{"compound": "cubic Sc3Sn", "space_group": "Pm-3m", "system": "on the lattice of Ti3Sn", "method": "LDA", "C44 [GPa]": 95.38, "νH": 0.324, "polycrystalline longitudinal elastic wave velocity vl [km/s]": 6.336, "vt (polycrystal) [km/s]": 3.232, "elastic-constant Debye temperature TD [K]": 420.6}
{"compound": "ZnHg4Se2Te3", "space_group": "I-4m2", "method": "SG4", "C44 [GPa]": 20.73, "νH": 0.356, "polycrystalline longitudinal elastic wave velocity vl [km/s]": 2.958, "vt (polycrystal) [km/s]": 1.399, "elastic-constant Debye temperature TD [K]": 149.3}
{"compound": "tetragonal TiNb4", "space_group": "I4/m", "method": "PET-MAD-S 1.6 (machine-learned potential)", "C44 [GPa]": 16.98, "νH": 0.418, "polycrystalline longitudinal elastic wave velocity vl [km/s]": 4.377, "vt (polycrystal) [km/s]": 1.644, "elastic-constant Debye temperature TD [K]": 211.8}
{"compound": "Mg2Zn2STe3", "space_group": "R3m", "method": "PET-OMAD-S (machine-learned potential)", "C44 [GPa]": 13.90, "νH": 0.333, "polycrystalline longitudinal elastic wave velocity vl [km/s]": 3.846, "vt (polycrystal) [km/s]": 1.926, "elastic-constant Debye temperature TD [K]": 211.7}
{"compound": "tetragonal MnFeIr2Co2Ga2", "space_group": "P-4m2", "method": "PET-OMat-S (machine-learned potential)", "C44 [GPa]": 114.7, "νH": 0.336, "polycrystalline longitudinal elastic wave velocity vl [km/s]": 4.837, "vt (polycrystal) [km/s]": 2.406, "elastic-constant Debye temperature TD [K]": 342.0}
{"compound": "Fe3Co3Pt2Ni2", "space_group": "P4mm", "method": "MACE-MPA-0 (machine-learned potential)", "C44 [GPa]": 130.8, "νH": 0.338, "polycrystalline longitudinal elastic wave velocity vl [km/s]": 5.153, "vt (polycrystal) [km/s]": 2.551, "elastic-constant Debye temperature TD [K]": 368.7}
{"compound": "rhombohedral Mg2InSbO6", "space_group": "R3", "method": "SevenNet-0+D3(BJ) (machine-learned potential)", "C44 [GPa]": 69.91, "νH": 0.300, "polycrystalline longitudinal elastic wave velocity vl [km/s]": 6.689, "vt (polycrystal) [km/s]": 3.578, "elastic-constant Debye temperature TD [K]": 528.6}
{"compound": "tetragonal Co15AgSn4", "space_group": "P4/mmm", "method": "r²SCAN", "remark": "doubtful", "C44 [GPa]": 98.89, "νH": 0.319, "polycrystalline longitudinal elastic wave velocity vl [km/s]": 4.868, "vt (polycrystal) [km/s]": 2.510, "elastic-constant Debye temperature TD [K]": 354.2}